Calculated properties

Q: What does HSE06 give for the (112̄0) facet of trigonal CuLiClBr [P3m1] (film thickness 5.8 Å)?
A: The electron affinity is 2.4 eV.

Task: estimate the PBE result for the (010) facet of monoclinic BaS₂ (barium disulfide) [C2/c] (film thickness 4.8 Å).
Answer: electron affinity 3.3 eV

Q: What does r2SCAN give for a freestanding sheet of MoPBr (remark: doubtful)?
A: The electron affinity is 3.2 eV.

Task: estimate the PBE0@PBE result for the (001) facet of rock-salt silver chloride (film thickness 10.9 Å).
Answer: electron affinity 3.6 eV
Measurements on AgCl (Fm-3m) find an electron affinity of 3 eV.